Q: What does PBEsol at r²SCAN's lattice give for C on O's site next to Mg on Hf's site in HfO2 (space group Pca21) (charge +4, at a 4-fold site of O, C1 symmetry)?
A: The mean separation of the defect's carbon atom from 3 neighbouring oxygen atoms is 1.295 Å and the mean separation of the defect's magnesium atom from 3 neighbouring oxygen atoms is 1.923 Å.

Task: estimate the r2SCAN meta-GGA result for the Al–B complex (Al_Si–B_Si) in sinoite (disilicon dinitride oxide) (most stable configuration of each charge state) (remark: the supercell may bias an open shell's anisotropy; not checked against measurements).
Answer: strain derivative of the defect formation energy, dE_f/dε, for biaxial tension in the (001) plane, q = -1, EF at the VBM 11 meV/% and strain derivative of the defect formation energy under uniaxial tension along [100], charge state -1, Fermi level at the VBM -15 meV/%

Q: What does LAK on r²SCAN geometries give for a Ga atom (bonded to 4 O; 2.40 Å from the defect) at interstitial H (charge +1; as a hydroxyl; nearest metals Ga at 2.3 Å, Ga at 2.4 Å, Zn at 2.5 Å, Zn at 2.9 Å and Ga at 3.1 Å) in amorphous multicomponent oxide with In, Ga and Zn cations in a mole ratio of 1:3:2 (remark: such values missed their lab check; a learned potential made the glass; includes a lasting rearrangement of the glass)?
A: The ⁷¹Ga C_Q is -12.4 MHz.

Task: estimate the r²SCAN+rVV10 result for the band of the C-H stretch of CH bonded to two C (4 modes per cell) at the reacting site after the step RuCp2 → Ru(C5H5)* + C5H5* on clean Al(111) (1.1 nm² surface cell) (remark: the product may have lower forms).
Answer: mean bond length ⟨r⟩ of the stretching bonds 1.083 Å and Cartesian spring constant between the bonded atoms along the internuclear axis 33.0 eV/Å²

Q: What does r²SCAN+rVV10 give for the reaction Hf-N + H2 → Hf-H + H-N of one molecule with one Hf-N bond in amorphous phase of Hf2Si2O5N2 (one 2.05 Å Hf–N bond chosen for a low-energy product, attacked Hf bonded to 3 N + 3 O, leaving N bonded to 1 Si + 2 Hf, its other bonds at 116° and 130° to the reacting bond) (remark: this method missed its lab check on reaction energies; a learned potential made the glass; other bonds change too; the search is unsure in glasses with a metal; the attacked bond doesn't fully break)?
A: The ΔG_rxn (25 °C, each gas at 1 bar) is 0.07 eV, the ΔG_rxn (400 °C, each gas at 1 bar) is 0.59 eV and the ΔG_rxn (900 °C, each gas at 1 bar) is 1.29 eV.

Q: What does r²SCAN with half a core hole give for an O atom (neighbours Ga at 1.82 Å (which has 4 O), In at 2.07 Å (5 O), In at 2.17 Å (5 O)) in amorphous In-Ga-Zn oxide (In:Ga:Zn = 2:1:1) (defect-free, quenched sample 5, 1 eV broadening, energy scale calibrated to ZnO's measured peak) (remark: not checked against measurements; a learned potential made the glass)?
A: The O K-edge XANES peak height (absolute cross section, peak 1 of 2) is 1.32 Mb and the peak absorption cross section at the oxygen K edge (2nd peak out of 2) is 0.47 Mb.

Q: What does HSE06 on r²SCAN+rVV10 geometries give for tetragonal (P42/nmc) HfO2 with Ca on 6.25% of the cation sites and W on 6.25% of the cation sites (stress-free, one quasi-random Hf28Ca2W2O64 cell) (remark: the same calculation in r2SCAN+rVV10 missed its lab check; the tetragonal cell is distorted, and is tetragonal only on average)?
A: The ΔE relative to the polar Pca2_1 phase is 10.7 meV per formula unit.

Task: estimate the rev-vdW-DF2 result for gaseous Au2(C10H17N2)2 in the saturated vapor over solid Au2(C10H17N2)2 (C10H17N2 has SMILES CC1(C)CC2CC(C)(C)[N-]C2=N1) (molecular crystal, space group Pbca, 4 formula units per primitive cell) (remark: this method missed its lab check on differences between like compounds; melting and decomposition are ignored; this method overstates metal-organics' vapor pressures, on average over tenfold; this functional's sublimation energies depend on the pseudopotentials).
Answer: mol. frac. at temp. where VP is 1 Torr 1